Calculated properties

Within r2SCAN, ZnCo3Te4O12 in P-1 (remark: not the ground state) is found to have a magnetic moment of 0.5 μB per atom.
In5N3P2 in R3m was studied in r2SCAN, where its lattice parameter a equals 3.767 Å, its c lattice constant equals 47.02 Å, its density ρ equals 5.845 g/cm³, its average distance from each atom to its closest neighbor equals 2.261 Å and its closest atom–atom distance equals 2.155 Å.
Within r2SCAN, an Ag-on-Ta substitution (Ag_Ta) in pyrochlore calcium pyrotantalate (1 in 8) is found to have an energy of substitution of 13.1 eV.
Within PBEsol, the (110) surface of MgPd2Zn in P4/mmm (4.2 Å film) is found to have a γ_surf of 1.4 J m⁻².
Within HSE06, a (110) slab of NbVMn2 (about 10 Å thick, with Co for the outermost Mn) is found to have a density of states N(E) averaged over approximately EF ± 0.2 eV of 0.371 states/eV per atom.
A 2D slab of GaAlSe3 was studied in HSE06, where its IP equals 7.0 eV.
Within rev-vdW-DF2, a Nb-on-vanadium substitution (Nb_V) in Ta2V3Co in R-3m (1 in 12) (remark: doubtful: it includes the strain energy of another functional's geometry) is found to have an energy of substitution of 0.7 eV.
Within PBEsol, a (001) film of LaBiO4 (about 10 Å thick (on the ordered crystal's own axes), with S for the outermost O) is found to have a calculated band-gap energy of 0.3 eV.
Within r2SCAN, a neutral Rh vacancy (V_Rh) in Mg2TiRh4In in P4/mmm (32-atom cell) is found to have a density of states N(E) averaged over approximately EF ± 0.4 eV of 0.287 states/eV per atom.
Zr2TiPd4Sb4 in I-42m was studied in r2SCAN, where its atomic volume equals 22 Å³/atom.
Within PET-MAD-S 1.6 (machine-learned potential), ordered Ba1.5Ca0.5SnSb2 in C2 is found to have an atomic volume of 35 Å³/atom.
Within PBEsol, a Cl-on-Te substitution (Cl_Te) (site 2 of 5) in ordered Pb4SnSe2.5Te2.5 in P1 (1 in 10) is found to have a calculated HOMO-LUMO gap of 0.000 eV.